Within r2SCAN+rVV10 with HSE06 band edges, monoclinic BiO2(100)/hexagonal MoSe2(0001) is found to have a VBO (BiO2 relative to MoSe2) of -0.889 eV and a CBO (BiO2 relative to MoSe2) of 0.0192 eV. Within r2SCAN+rVV10, cubic RuAl(100) grown on rhombohedral Te4O9(0001) is found to have a shortest nearest-neighbour distance across the interface of 1.87 Å and an interface dipole of -0.770 eV.